Calculated properties

compound; space group; system; observed; functional; remark; result
RuTaAl₂; I4/mmm; -; -; TPSS; -; "basal-plane ρλ 7.313 10⁻¹⁶ Ω m²; ρλ along the c-axis 6.590 10⁻¹⁶ Ω m²"
CsAu (cesium auride); Pm3̄m; (110)-plane biaxial strain: +2.4%, cell clamped out of plane; -; PBEsol; -; "direction-averaged hole mass mh (harmonic mean) 0.161 m_e; energy difference ΔE with respect to the unstrained lattice 3.864 meV atom⁻¹; average in-plane stress (tensile positive) 0.699 GPa"
C; Fd-3m; +1.6% biaxial strain in the (001) plane; unstrained C (diamond, Fd-3m): electron mass 0.386 m_e (single crystal, conductivity, time-resolved cyclotron resonance); WC; -; electron effective mass m* 0.39 m_e
InAlN₂; P3m1; -; Al0.5In0.5N (alloy, wurtzite, P63mc): optical gap 2.56 eV (film, sputtered on sapphire, degenerate n-type 10^20-10^21 cm-3, Burstein-Moss shifted); AM05; -; calculated minimum direct energy gap 1.014 eV
spinel magnesium orthosilicate; -; ε_[001] = +0.8%, uniaxial; -; rigid-ion Morse (force field); -; "energy difference ΔE with respect to the unstrained lattice 0.425 meV atom⁻¹; tension-positive uniaxial stress 1.748 GPa"
CdMg₂S₃; I4̄m2; -; -; PBE0@PBE; -; calculated VBM–CBM gap 4.2 eV
ScGaN₂; P3m1; -; -; PET-OMat-S (machine-learned potential); -; volume per atom 13 Å^3/atom
Au; Fm-3m; -; electron–phonon coupling constant 0.13 (femtosecond pump-probe reflectivity); PBEsol; -; "λ 0.164; mean free path le of conduction electrons at 300 K 36.36 nm"
WC-type tantalum monocarbide; P6̄m2; -; TaC (Fm-3m): Debye temperature 616 K (calorimetric, per gram-atom basis, average or preferred value, low-temperature heat capacity); PBEsol; -; ΘD (elastic) 475.3 K
VTaSi₂; P6̄m2; -; -; PBEsol; doubtful; magnetic moment per atom 0.2 μB per atom
LaIrSi₃; I4mm; +2% (001) biaxial strain; -; PET-OMat-S (machine-learned potential); -; "energy difference ΔE with respect to the unstrained lattice 8.436 meV atom⁻¹; average in-plane stress (tensile positive) 3.654 GPa"
α-alane (AlH₃); -; under an applied pressure of 5 GPa; -; GLLB-SC; -; direction-averaged hole mass mh (harmonic mean) 0.993 m_e